First-principles data

SrPbHgO2Cl2 (Cm) was studied in DFT-r2SCAN, where its mean electron mass equals 0.74 m_e.